First-principles data

| formula | system | functional | TS partial charge on the reacting Cl atom (Hirshfeld partitioning) [e] | E_HOMO − E_vac of the slab after the reaction step with any gaseous product removed [eV] | slab LUMO energy relative to vacuum after the reaction step (any gaseous product removed) [eV] | μ_after − μ_before for the surface in this step (per cell, outward component, without any gaseous product) [e Å] |
|---|---|---|---|---|---|---|
| OH-terminated α-cristobalite SiO2(101) with 4.9 OH nm⁻² as single silanols | reaction O-Si(SiCl3)Cl2* + iPrOH → O-Si(SiCl3)Cl(OiPr)* + HCl (co-reactant's ligand exchange; following O-H* + Si2Cl6 → O-Si(SiCl3)Cl2* + HCl; the grafted Si is bonded to one O of the surface; SiCl3 = trichlorosilyl), cell area 1.63 nm² | r2SCAN+rVV10 | -0.19 | -7.38 | -1.48 | 0.26 |